Calculated properties

Within MS2, Cs10AgAuO4Te2 (space group I4/mmm) (remark: doubtful) is found to have a hole mass (harmonic mean over directions) of 2.002 m_e.
B substituting for C (site 1 of 2) in GeSiC (space group Cm) (1 in 12) was studied in r²SCAN+D3(BJ)-ATM, where its substitution energy equals -1.28 eV.
A neutral interstitial B atom in AlZn3Zr4 (space group P4/mmm, no. 123) (32 atoms per supercell, pure elements as reference) was studied in HSE06 (remark: doubtful: it includes the strain energy of another functional's geometry), where its defect formation energy equals -0.06 eV.
A Nb atom occupying a Ti lattice site in Al2Ta5TiC4 (space group P3m1, no. 156) (substituted fraction x = 1/4) was studied in PBEsol, where its substitution energy equals 0.45 eV.
Within Hartree-Fock, a Sb atom occupying a Se lattice site in GaInAg2Se2Te2 (space group C2, no. 5) (substituted fraction x = 1/8) is found to have a net spin moment of the cell of 1 μB and a largest spin moment on one atom of 0.413 μB.
Within r2SCAN, a N atom occupying a S lattice site (site 1 of 2) in In3Se2S2 (space group R3m, no. 160) (substituted fraction x = 1/8) is found to have a substitution energy of 1.36 eV.
Within PBEsol, a (001) slab of AgRu5Y6 (approximately 7 Å thick, {110} in cubic notation, with rhodium replacing the outermost ruthenium) is found to have a mean distance to the nearest neighbour of 2.855 Å, a height between the outermost atoms of 5.022 Å and a distance from a replaced site to the nearest atom of the rest of the film of 2.766 Å.
Within PBEsol, a neutral Au-on-Sr antisite (14-fold site) in Au2Sr4N (space group I4/mmm, no. 139) (35 atoms per supercell, pure elements as reference) is found to have a defect formation energy of 0.73 eV.
Within HISS, the (11-20) InRh2Ba surface (space group R-3m, no. 166) (11.5-Å-thick slab) is found to have a work function of 3.12 eV.
Within PBEsol, a Pt atom occupying a Sn lattice site in A15 SnV3 (substituted fraction x = 1/8) is found to have a density of states within about 0.4 eV of the Fermi level of 1.265 states/eV per atom.
the (1 1 0) ZnCuLaMg surface (space group F-43m, no. 216) (12.2-Å-thick slab) was studied in PBEsol, where its work function equals 3.02 eV.
Within optPBE-vdW, the (11-20) ZnNiPd2Sc4 surface (space group R-3m, no. 166) (6.9-Å-thick slab) is found to have a density of states within about 0.2 eV of the Fermi level of 0.856 states/eV per atom.